Simulation summary

Q: What does GGA-PBEsol give for a neutral Ge monovacancy in rutile germanium(IV) oxide (periodic cell with 24 atoms) (remark: doubtful: the moment doesn't fit the electron count, so bands are partly filled on this k-mesh)?
A: The total spin magnetic moment of the cell is 3.656 μB and the maximum spin magnetic moment on a single atom is 0.494 μB.

Task: estimate the GGA-PBEsol result for a neutral Ge antisite on the Si site in ordered RuGe$_{0.75}$Si$_{0.25}$ in R3, no. 146 (periodic cell with 32 atoms).
Answer: calculated highest occupied to lowest unoccupied eigenvalue gap 0.142 eV